DFT results

According to r2SCAN-D4//ωB97X-D3(BJ), gaseous ZrF4(PMe3) (name: tetrafluoro(trimethylphosphine)zirconium) (remark: not checked against measurements; the ion is at best metastable) has a vertical photodetachment energy of the anion of 0.89 eV.
According to r2SCAN-D4//ωB97X-D3(BJ), gaseous FeCp (name: (cyclopentadienyl)iron) (remark: not checked against measurements) has a vertical photodetachment energy of the anion of 0.86 eV.
At the CCSD(T)//ωB97X-D3(BJ) level, gaseous CH2(SiCl3)2 (name: bis(trichlorosilyl)methane) (remark: not checked against measurements) shows a vertical photodetachment energy of the anion of 2.86 eV.
According to CCSD(T)//ωB97X-D3(BJ), gaseous ZrMe2 (name: dimethylzirconium) (remark: not checked against measurements) has a vertical photodetachment energy of the anion of 0.89 eV.
At the r2SCAN-D4//ωB97X-D3(BJ) level, gaseous NiH2 (name: nickel dihydride) (remark: not checked against measurements) shows a vertical photodetachment energy of the anion of 1.80 eV.
At the B2GP-PLYP-D3(BJ)//ωB97X-D3(BJ) level, gaseous MnBr3 (name: manganese tribromide) (remark: not checked against measurements; spin-contaminated) shows a vertical photodetachment energy of the anion of 5.20 eV.
According to ωB97M-V//ωB97X-D3(BJ), gaseous FeOF (name: fluorooxoiron) (remark: not checked against measurements) has a vertical photodetachment energy of the anion of 2.66 eV.
According to ωB97M-V//ωB97X-D3(BJ), gaseous Fe(CO)4(SMe2) (name: tetracarbonyl(dimethyl sulfide)iron) (remark: not checked against measurements) has a VDE (fragmented anion, loosely held together) of 2.86 eV.
At the CCSD(T)//ωB97X-D3(BJ) level, gaseous AlF3(OMe2) (name: (dimethyl ether)trifluoroaluminium) (remark: not checked against measurements; the ion is at best metastable) shows a VDE (fragmented anion, loosely held together) of 2.39 eV.
At the PBE0-D3(BJ)//ωB97X-D3(BJ) level, gaseous SiH2(NMe3) (name: dihydrido(trimethylamine)silicon) (remark: not checked against measurements; the ion is at best metastable) shows a VDE (fragmented anion, loosely held together) of 1.34 eV.
At the B2GP-PLYP-D3(BJ)//ωB97X-D3(BJ) level, gaseous Si(iBu)F3 (name: trifluoro(isobutyl)silane) (remark: not checked against measurements; the ion is at best metastable) shows a vertical photodetachment energy of the anion of 1.65 eV.
According to PBE0-D3(BJ)//ωB97X-D3(BJ), gaseous Si2H5(NiPr2) (name: (diisopropylamino)disilane) (remark: not checked against measurements; the ion is at best metastable) has a vertical photodetachment energy of the anion of 0.49 eV.